Calculated properties

r2SCAN predicts that lutetium(III) oxide (Lu2O3) in Pnma, no. 62 has an energy of formation of -3.75 eV per atom. Measurements on Lu2O3 (C-type, Ia-3) find a formation enthalpy of -1878 kJ/mol. r2SCAN+rVV10 predicts that RbPt2Te3 in R-3m has an energy of formation of -0.65 eV per atom. r2SCAN+rVV10 gives Zr4C2O in C2/m, no. 12 an energy of formation of -1.46 eV per atom. r2SCAN gives Lu12Y11MoO48 in Cm, no. 8 an energy of formation of -3.14 eV per atom. r2SCAN predicts that GaCo4Mn3 in I4/mmm, no. 139 has an energy of formation of -0.16 eV per atom. r2SCAN predicts that CsK2Cu3As2 in R-3m has an energy of formation of -0.40 eV per atom. HSE06 predicts that AuSeO3 in P-1, no. 2 has an energy of formation of -0.40 eV per atom. r2SCAN+rVV10 gives CdCu2GeTe2S2 in Fmm2, no. 42 an energy of formation of -0.31 eV per atom. r2SCAN gives Co2YB2 in I4/mmm, no. 139 an energy of formation of -0.53 eV per atom. r2SCANh gives Cu7TlGe8O8N8 in Cm, no. 8 an energy of formation of -0.62 eV per atom. HSE06 gives spinel magnesium orthogermanate an energy of formation of -2.42 eV per atom. r2SCAN gives AlIr2Er2 in Immm, no. 71 an energy of formation of -1.07 eV per atom. r2SCANh predicts that inverse spinel zinc orthostannate in Imma, no. 74 has an energy of formation of -1.73 eV per atom. r2SCAN+rVV10 gives Ga2Co3Ge2 in R-3m, no. 166 an energy of formation of -0.13 eV per atom. r2SCAN gives Zr3C2 in Fddd an energy of formation of -0.89 eV per atom. optB86b-vdW gives La4Rh2Br3 in P-3m1 an energy of formation of -1.30 eV per atom.